Q: What does r2SCAN meta-GGA give for Hf3Ni6Si8 [P4/mmm]?
A: The formation energy from the elements is -0.7 eV/atom.

Q: What does r2SCAN meta-GGA give for the (112̄1) face of Sc₃Fe₅Co [#164]?
A: The surface energy σ is 2.2 J/m^2.

Task: estimate the r2SCAN meta-GGA result for Nb₂Ru₃Ge₂ [#160].
Answer: net spin moment 0.0 Bohr magnetons per atom

Q: What does r2SCAN+rVV10 give for SiBAsO₆ [#5]?
A: The ρ is 3.24 g/cm3, the decomposition energy (negative if stable) is 33 meV per atom and the E_coh is 5.66 eV/atom.

Task: estimate the r2SCAN meta-GGA result for the (112̄0) face of TlCu₁₄In₇Ga₆O₂₈ [#147].
Answer: ionization potential 4.7 eV

Q: What does r2SCAN meta-GGA give for ZnB12C2 [Imma]?
A: The formation energy from the elements is 0.0 eV/atom.

Task: estimate the r2SCAN+rVV10 result for ordered Hf₀.₅Ti₁.₅S₃ [#148].
Answer: net spin moment 0.0 Bohr magnetons per atom

Q: What does the study of adsorption in BEEF-vdW (on RPBE's structures) give for the (001) surface of Mo16Ga5Al7B16 [Cmm2]?
A: The BEEF-vdW ensemble standard deviation of the CO adsorption energy is 0.16 eV.

Task: estimate the r2SCAN meta-GGA result for a He interstitial defect in NaTaPd₆ [#59].
Answer: binding energy of a single interstitial He atom -2.18 eV, relaxation volume of one He interstitial 10.3 Å^3 and change in the cell's net magnetic moment due to a single helium interstitial 0.00 μB

Q: What does r2SCAN+rVV10 give for Cs₂RbPd₃In₅ [#187]?
A: The shear modulus is 6 GPa and the Young's modulus is 16 GPa.

Q: What does r2SCAN meta-GGA give for BaLa3Ru7IrB8 [P-1]?
A: The volume is 15 A^3/atom.

Q: What does r2SCAN meta-GGA give for Mn₂Co₂PtSb₂ [#115]?
A: The max. atomic moment is 3.86 μB, the magnetisation μ0M is 1.08 T, the spin polarization ratio at the Fermi energy (absolute value) is 17 % and the min(E_non-FM) − EFM is 12.8 meV per magnetic atom.

Q: What does HSE06 hybrid DFT give for InTi₈Sn₇F₄₈ [#123]?
A: The theoretical E_gap with SO coupling is 1.91 eV.

Task: estimate the r2SCAN meta-GGA result for Li₂TiN₂ [#142].
Answer: shear modulus 50 GPa and Young's modulus 124 GPa

Q: What does r2SCAN meta-GGA give for the (101) face of HfNbBC [#63]?
A: The work function φ is 3.9 eV.

Task: estimate the GW (G0W0@r2SCAN) result for ordered WSe₀.₅S₁.₅ [#187] (start: r²SCAN).
Answer: theoretical energy band gap 1.5 eV